{"formula": "Mn2RuC6N6", "sg": "P-31m, trigonal", "xc": "PBEsol+DMFT", "largest lasting moment of a d shell in the paramagnet [μB]": 4.721, "largest instantaneous moment of a d shell [μB]": 4.752}